lanthanum borate (LaBO₃) in #62, (101) face by r²SCAN => electron affinity (semilocal DFT) 0.61 eV, semilocal ionisation potential IP = E_vac − EV 5.86 eV
YPt₅Si in #123 by r²SCAN => bulk modulus 203 GPa
YCuTe₂ in #156 by r2SCAN+rVV10 (remark: with spin-orbit coupling) => energy relative to competing phases 31 meV per atom
ScHfNb₂C₄ in #160 by r²SCAN => density 8.01 g/cc, energy relative to competing phases 44 meV per atom, cohesive energy Ec 7.49 eV atom⁻¹, Fermi-level density of states 0.27 per eV per atom
ScPt2In2 in P-3m1 by r2SCAN+rVV10 => bulk modulus 132 GPa
Sr3SiO in Pnma, (100) surface by r2SCAN+rVV10 => surface energy 0.76 J m-2
ScBC in Cmcm by r2SCAN+rVV10 => density 3.50 g/cc, energy relative to competing phases 81 meV per atom, cohesive energy Ec 6.72 eV atom⁻¹, Fermi-level density of states 0.17 per eV per atom
(001) BiTiNbO₆ surface in #33 by r²SCAN => surface energy 0.79 J m-2